Calculated properties

When the aqueous cleavage of the Al-O bond of AlF2(H2O)-OAl(OH)2(H2O) (a cluster model of Al2O3) by acid hydrolysis with H3O⁺ (3 further explicit waters, etchant at 1 mol/L, hydrolysis) is calculated with B3LYP-D4/C-PCM (remark: this method missed its lab check; the metal has fewer neighbors than in many solids, so may react far more easily than its film; the metal may hold too few waters; ωB97M-V's barriers on metals are below measured ones; forms with a further bridge, which can be much lower, were left out), the ΔG at 25 °C from the lower to the upper of the two points defining the ωB97M-V barrier is 31.0 kJ mol⁻¹.
When a nearest-neighbor F_{O}–Ti_{Ga} pair in β-Ga2O3 in C2/m, monoclinic (charge +1, spin 1/2, on the O site with 3 Ga at a mean 1.91 Å and the Ga site with 6 O at a mean 2.00 Å, about C1 symmetry, nucleus: O with 2 Ga at 1.83 to 1.93 Å and 1 Ti at 1.99 Å, 1.99 Å from the atom with the most spin) is calculated with HSE06 hybrid DFT, the smallest-magnitude principal value of the ¹⁷O hyperfine tensor is 0.12 MHz, the intermediate-magnitude principal value of the ¹⁷O hyperfine tensor is 6.44 MHz, the ¹⁷O A-tensor eigenvalue of largest magnitude is 8.71 MHz and the core spin-polarisation contribution to A_iso(¹⁷O) is -0.02 MHz.
We ran r2SCAN meta-GGA on cubic Pt-Al compound PtAl2 in Fm-3m, cubic (fluorite-type structure, in hydrostatic tension) (remark: past the first instability in r2SCAN) and found that its strain energy at 12% mean linear strain is 662.1 meV atom⁻¹, its strain energy at 14% mean linear strain is 844.0 meV atom⁻¹, its strain energy at 16% mean linear strain is 1032.3 meV atom⁻¹ and its strain energy at 18% mean linear strain is 1223.0 meV atom⁻¹.
We ran ωB97X-D3(BJ) on gas-phase CH3OH activation by MoBr4 through oxidative addition to yield MoH(CH3O)Br4 and found that its Hirshfeld charge of Mo in the first reactant is 0.49 e, its length of the oxygen–hydrogen bond that reacts in the second reactant is 0.96 Å, its Mayer's bond order for the reacting oxygen-hydrogen bond in the second-listed reactant is 0.98 and its O Hirshfeld charge (reactant 2) is -0.26 e.
When N on O's site near the interface of amorphous HfO2 on amorphous InGa3Zn2O8 (0.6 Å into the amorphous InGa3Zn2O8 from interface 1, at a site bonded to 1 Ga + 1 Hf + 1 Zn) is calculated with HSE06 hybrid DFT (remark: one site in one model; one charge is only metastable; the glass itself may hold the carrier; includes a wider rearrangement of the stack; not converged with the cell's size; this method missed its lab check), the defect level (+1/0) above E_V of a-InGa3Zn2O8 is 3.09 eV, the (+1/0) charge transition level below the CBM of amorphous InGa3Zn2O8 is -0.23 eV, the defect level (+1/0) above E_V of a-HfO2 is 2.55 eV and the (+1/0) charge transition level below the CBM of amorphous HfO2 is 3.01 eV.
We ran r2SCAN meta-GGA on migration of the iron interstitial in hexagonal NbN (niobium nitride) in P-6m2, hexagonal and found that its q_Bader(Fe) at the transition state is 0.10 e, its Fe magnetic moment at the saddle point is 0.52 Bohr magnetons, its defect relaxation volume in the saddle-point configuration is 18.4 Å^3, its d_min(Fe-N) at the TS is 1.73 Å and its d_min(Fe-Nb) at the TS is 1.95 Å.
When the reactant complex of the gas-phase protolysis NbH3Cp2 + HCOOH → NbH2(HCOO)Cp2 + H2 (singlet) is calculated with ωB97X-D3(BJ), the entropy with respect to the infinitely separated reactants (298 K, 1 bar) is -152.1 J/(mol K) and the Hirshfeld fragment charge (first reactant) is 0.06 e.
We ran DFT (PBEsol) on the band of the symmetric C-H stretch of CH2 bonded to C and N (one mode per cell) at the reacting site after the step (O)2Hf(NEtMe)2* + H2O → (O)2Hf(NEtMe)(OH)* + HNEtMe (earlier: Hf(NEtMe)4 binds at O-H and loses NEtMe as HNEtMe, then the grafted group loses NEtMe as HNEtMe to another O-H) on amorphous SiO2 with 4.1 OH per nm² (1.5 nm² cell) (remark: such values missed their lab check in r2SCAN+rVV10; one small patch, and a learned potential made the glass; the product may have lower forms) and found that its ω_harm is 2892 1/cm.
When the reaction Ir(hfac)(CO)2* → Ir(CO)2* + hfac* on Ir(111) precovered with 4.3 C2H5 per nm² (1.61 nm² cell, hfac: hexafluoroacetylacetonate) is calculated with RPBE//rev-vdW-DF2 (remark: the barrier may be too high, as the path starts above the reactants' lowest state; any barrier to entering the layer is left out), the apparent activation barrier, referenced to the gas-phase reactant is 4.36 eV.
When a W_{Ge} center in Ge (at the measured lattice, charge 0, spin 1, about Td symmetry, nucleus: Ge with 3 Ge at 2.45 Å and 1 W at 2.48 Å, 2.48 Å from the atom with the most spin, mean of 4 alike) is calculated with HSE06 hybrid DFT, the site spin magnetisation (Voronoi-cell integration) is 0.003 electrons, the local s-channel spin population (PAW-sphere projection) is -0.010 electrons, the net p-electron spin within the atom's projector augmented-wave sphere is -0.037 electrons and the atomic d spin population ρ_d (PAW sphere) is 0.014 electrons.
We ran G0W0@ωB97X-D3(BJ)//ωB97X-D3(BJ) on gaseous MoOCl2 (name: dichlorooxomolybdenum) (remark: not checked against measurements) and found that its vertical ionization energy from occupied level 1 (counted from the HOMO, degenerate levels as one) is 9.6 eV, its vertical ionization energy from occupied level 2 (counted from the HOMO, degenerate levels as one) is 10.1 eV, its vertical ionization energy from occupied level 3 (counted from the HOMO, degenerate levels as one) is 12.1 eV, its vertical ionization energy from occupied level 4 (counted from the HOMO, degenerate levels as one) is 12.4 eV, its vertical ionization energy from occupied level 5 (counted from the HOMO, degenerate levels as one) is 12.5 eV and its vertical ionization energy from occupied level 6 (counted from the HOMO, degenerate levels as one) is 12.7 eV.
When an ordered monolayer of the amine C12H27N (R-NH2 → RNH2*, R = dodecyl) on bare tetragonal SrTiO3(001), TiO2-ended (4.95 molecules per nm², 3 per cell) is calculated with r2SCAN+rVV10 on rev-vdW-DF2 geometries (remark: not checked against measurements), the energy change per molecule on reaction of the gas with the uncoated surface (negative if energy is released) is -2.07 eV.
When a W_{Ga} center in GaAs (gallium arsenide) (charge +1, spin 1, about Td symmetry, nucleus: Ga with 4 As at 2.45 to 2.46 Å, 8.01 Å from the atom with the most spin, mean of 12 alike) is calculated with PBEsol on HSE06 geometries, the site spin magnetisation (Voronoi-cell integration) is 0.002 electrons.
When a nearest-neighbor B_{Al}–V_{N} pair in AlN (aluminum nitride) (net spin 1 μB at charge +2 and 0 μB at charge +1) is calculated with r2SCAN meta-GGA, the mass-weighted structural difference ΔQ = (Σ m_i ΔR_i²)^½ between charge states +2 and +1 is 2.27 amu^½ Å and the maximum ionic displacement between the +2 and +1 charge states is 0.32 Å.
We ran TASK on an O vacancy near the interface of Al2SiO5 on GaN(0001) (0.8 Å into the amorphous Al2SiO5 from interface 1, the Ga face, (0001), of GaN against Al2SiO5, at a site bonded to 2 Al + 1 Ga) (remark: one site in one model; shallow levels aren't counted; a lower structure may be missing) and found that its charge state with minimum formation energy at the GaN VBM is 2 e and its thermodynamically stable charge state at E_F = E_CBM in GaN is 0.00 e.
We ran ωB97M-V//r2SCAN+rVV10 on the ligand transfer Cl* + Sn(acac)2 → acac* + SnCl(acac), which hands acac to a top Zn atom (originally bonded to 4 Cl) on (100)-oriented δ-ZnCl2 surface (1.82 nm² cell) (remark: r2SCAN+rVV10 missed its lab check on barriers; a lower path may exist; includes a rearrangement after desorption; no saddle was found) and found that its largest cumulative energy rise from any state to a later one on the reaction and desorption pathway is 1.10 eV.
When the reaction Rh(CH2CHCHCH2)(Cp)* → Rh(CH2CHCHCH)(Cp)* + H* on Rh(111) precovered with 5.7 NH per nm² (1.57 nm² cell) is calculated with r2SCAN+rVV10//rev-vdW-DF2 (remark: the same calculation in rev-vdW-DF2 missed its lab check on clean surfaces' barriers; an adsorbate's ring lies on the surface, and has nearly left its metal; an adsorbed state may be short-lived; the slab's lower magnetic state isn't used), the activation energy (E_a) relative to the adsorbed reactant state is 0.84 eV.
We ran DFT-LDA on wurtzite AlN:Mg,Zr (25 cation% Mg, 25 cation% Zr, substituted only in every second basal plane) (stress-free, Al24Mg12Zr12N48 cell) (remark: not checked against measurements) and found that its cell length a is 3.283 Å and its c is 5.096 Å.
When the etch step (*Si)3Si(CH3) + HCl(g) → (*Si)2SiCl(CH3) + *SiH (HCl breaking the Si-Si back bond) on H/Si(111) at a coverage of one H on every top-layer Si atom (1.15 nm² cell) is calculated with r2SCAN+rVV10 (remark: not checked against measurements), the adsorption energy of the pre-reaction complex (negative if exothermic) is -0.14 eV and the reaction energy ΔE_r (product relative to isolated reactants) is 0.24 eV.
When Mg diffusion along the (10-11)[1-210] symmetric tilt grain boundary in hcp Ru is calculated with r2SCAN meta-GGA (remark: this method missed its lab check), the migration barrier of the Mg_Ru–V_Ru complex in the [1-210] direction is 2.04 eV and the migration barrier of the Mg_Ru–V_Ru complex in the [10-1-2] direction is 2.65 eV.
We ran RPBE-D3//r2SCAN+rVV10 on XeF2 adsorption on GaN(0001) covered by NH2 on 0.75 and NH3 on 0.25 of the top Ga atoms (coverage 0.95 per nm², reacted: split into Xe (unbound) and 2 × F (unbound), 2 Xe-F bonds opened) (remark: not checked against measurements; the slab has an unscreened polarization field; other products may be lower) and found that its adsorption energy of the reacted state relative to the gas-phase molecule (negative if exothermic) is -3.07 eV.
We ran RPBE//r2SCAN+rVV10 on the removal of one surface atom as PdCl2(g) on initially bare Pd(100), after adsorbing 3.3 Cl per nm² (1.21 nm² cell) (remark: not checked against measurements; an upper bound; its electronic state is in doubt; r2SCAN+rVV10's magnetism here may be an artefact) and found that its removal energy at the easiest site found, with any ligands taken from the surface is 3.78 eV.
When Mg randomly substituted for W in cubic W in Im-3m, cubic (12.0 per 100 lattice sites) is calculated with r2SCAN on PBEsol geometries, the rough proportion of the projected density of states (PDOS) at the Fermi energy due to tungsten is 99 % and the rough proportion of the projected density of states (PDOS) at the Fermi energy due to magnesium is 1 %.
We ran r2SCAN meta-GGA on InSb (F-43m) at a substitutional C doping level of 4.5×10²⁰ cm⁻³ (Sb-site dopant fraction x = 3.12%) (periodic array of neutral dopants, at the undoped r2SCAN+rVV10 lattice, no spin-orbit coupling) (remark: the same calculation in HSE06 missed its lab check) and found that its absorption-edge blueshift of the pristine host in the rigid-band approximation (RBA) at equivalent hole doping is 0.404 eV, its optical mass m_opt of the pristine host in the rigid-band approximation (RBA) at equivalent hole doping is 0.375 mₑ and its unscreened plasma energy E_p for an equal density of holes in the frozen band structure of the undoped crystal is 1.29 eV.